Simulation summary

crystal & system & functional & remark & segregation energy from a substitutional site in bulk Al3Sc (negative if bound) [eV] \\
\hline
Ru-for-Sc substitution at the Σ3 (112)[1$\bar{1}$0] STGB of L1_2 Al$_3$Sc & solute swapped for a Sc atom 1.5 Å from the plane of the boundary, one per 1.64 nm² of boundary area & DFT-r2SCAN & not checked against measurements & -0.71 \\
W substituting for Sc at the Al$_3$Sc(111)/N-terminated WC-type TaN(0001) coincidence interface & most compressed Sc site substituted (one solute per 0.87 nm²), 1:4 commensurate cells, misorientation 0°, TaN strains -1.6% and -1.6% & DFT-r2SCAN & not checked against measurements; an idealized interface, with no sites tried inside the TaN & 0.62 \\